## W3NbS8 [Pmm2, #25]
r²SCAN+D3(BJ) results
density of electronic states g(E) within roughly 0.4 eV on either side of the Fermi level: 0.212 states/eV per atom

## tellurium (Te) [Pm-3m, #221]
PBEsol results
density of electronic states g(E) within roughly 0.4 eV on either side of the Fermi level: 0.553 states/eV per atom

## nickel monoantimonide (NiSb) [Cmcm, #63]
PBEsol results
density of electronic states g(E) within roughly 0.4 eV on either side of the Fermi level: 0.521 states/eV per atom

## Ti2SiGe3 [C222, #21], -2% biaxial strain in the (001) plane
PBEsol results
remark: doubtful: the average over energy may be far from the value at the Fermi level itself, and can even change the other way
density of electronic states g(E) within roughly 0.4 eV on either side of the Fermi level: 0.361 states/eV per atom

## ReMo3S8 [P-6m2, #187]
r2SCAN results
density of electronic states g(E) within roughly 0.4 eV on either side of the Fermi level: 0.258 states/eV per atom

## ScAl2B3N6 [P-6m2]
LDA results
density of electronic states g(E) within roughly 0.4 eV on either side of the Fermi level: 0.135 states/eV per atom

## Ge5C7 [Cm, #8], at 4 GPa
r2SCAN results
density of electronic states g(E) within roughly 0.4 eV on either side of the Fermi level: 0.129 states/eV per atom

## Ni3O4 [Fd-3m, #227], +3.6% shear strain between [001] and [110]
PBE results
density of electronic states g(E) within roughly 0.4 eV on either side of the Fermi level: 0.620 states/eV per atom

## Nb2ZrTi3N6 [P3m1, #156], on the lattice of Hf3ZrNb2N6
PBE results
density of electronic states g(E) within roughly 0.4 eV on either side of the Fermi level: 0.489 states/eV per atom

## Sn2CuAg5 [P21/m, #11], +1.2% uniaxial strain along [001]
r2SCAN results
density of electronic states g(E) within roughly 0.4 eV on either side of the Fermi level: 0.244 states/eV per atom

## elemental barium (Ba) [Fm-3m, #225]
LAK results
density of electronic states g(E) within roughly 0.4 eV on either side of the Fermi level: 1.560 states/eV per atom
energy relative to bcc: 25.46 meV/atom

## WMo2ReS8 [Pmm2], +2% uniaxial strain along [100]
GFN1-xTB (tight binding) results
remark: doubtful: it relaxed to a cell whose proportions differ from the given one's by over 8%
density of electronic states g(E) within roughly 0.4 eV on either side of the Fermi level: 0.208 states/eV per atom
energy relative to the unstrained structure: 2.435 meV/atom
uniaxial stress (+ tensile, − compressive): 2.284 GPa

## VHfO4 [Pmc21, #26]
optB86b-vdW results
density of electronic states g(E) within roughly 0.4 eV on either side of the Fermi level: 0.227 states/eV per atom
spin polarization ratio near the Fermi energy: 76.10 %
largest single-site spin moment (m_max): 1.001 Bohr magnetons

## CuZn5O6 [P3m1]
WC results
remark: doubtful
density of electronic states g(E) within roughly 0.4 eV on either side of the Fermi level: 0.247 states/eV per atom

## Ta2ZrC3 [P-3m1, #164]
revPBE results
density of electronic states g(E) within roughly 0.4 eV on either side of the Fermi level: 0.292 states/eV per atom

## NbTi3O8 [C2/m]
GFN1-xTB (tight binding) results
density of electronic states g(E) within roughly 0.4 eV on either side of the Fermi level: 0.397 states/eV per atom